Simulation summary

At the rev-vdW-DF2 level, Ru(CH2CHCHCHCHCH)(CO)3 (with cyclic CH2CHCHCHCHCH) adsorbed on the Ru(10-11) slab (remark: an adsorbate's ring lies on the surface, and has nearly left its metal; some starts fell apart, so it may be short-lived) shows a Ru-H bond length within the adsorbate of 1.91 Å.